First-principles data

Crystal & System & Theory & Calculated lowest direct bandgap [eV] \\
\hline
Pb$_2$Si$_4$As$_3$P$_3$ & freestanding sheet, cell parameters taken from Si$_4$Ge$_2$As$_3$P$_3$ & HSE06@PBE & 1.869 \\